NiPdTe(001) in P4/nmm, tetragonal; DFT (r2SCAN); ΔE_ads of undissociated H2O at the r²SCAN level: -0.26 eV
Fe5Co3 in Im-3m, (110) surface; the study of adsorption in BEEF-vdW (on RPBE's structures); BEEF-vdW ensemble uncertainty in the O adsorption energy: 0.21 eV
Ti4NbIn3(100) in I4/mmm, tetragonal; DFT (r2SCAN); work function Φ: 4.5 eV
TiTc2Sb in Fm-3m, cubic; DFT (r2SCAN); enthalpy of formation: -0.4 eV/atom
MnFeB in C2/m, monoclinic; DFT (r2SCAN); minimum site-exchange energy of two unlike atoms: 0.29 eV
CdZn2Te3 in Cc; DFT (r2SCAN); compression modulus: 46 GPa
Tm4AsS3 in Pm-3m, cubic; r²SCAN+rVV10; atomic volume: 21 Å³ per atom
MgHg2CdSe4 in I-42m, tetragonal; r²SCAN+rVV10; theoretical density: 6.32 g/cm³; energy above the convex hull of competing phases: 28 meV/atom; cohesion energy: 2.58 eV/atom